First-principles data

1. hexagonal MgAlB4 [P6/mmm], Ag dopant on a Mg site, 1 of 4 replaced: HSE06 (remark: doubtful: it includes the strain energy of another functional's geometry) substitution energy 2.13 eV
2. trigonal SnGeSi4 [P3m1], P dopant on a Ge site (next to 1 Ge and 3 Si), 1 of 6 replaced: HSE06 near-Fermi-level density of states (DOS, window half-width ≈ 0.4 eV) 0.161 states/eV per atom
3. B20 RuGe [P213], Li dopant on a Ru site, with 25% lithium: r2SCAN a-axis lattice constant 4.826 Å, avg. dopant–NN distance (13 neighbors) 2.749 Å, volume change per atom -1.970 %
4. tetragonal FeAlSi [I4mm], neutral Fe-on-Si antisite defect, supercell size: 27 atoms: r2SCAN near-Fermi-level density of states (DOS, window half-width ≈ 0.4 eV) 0.215 states/eV per atom, spin polarisation near the Fermi level -3.49 %, net spin magnetic moment per cell 11.01 μB, highest spin moment of any atom 2.637 μB